Computed values

Zr$_{2}$Co$_{3}$Ni$_{4}$ (010) surface in Fmmm / DFT-r2SCAN / γ$_{surf}$ 2.5 J/m²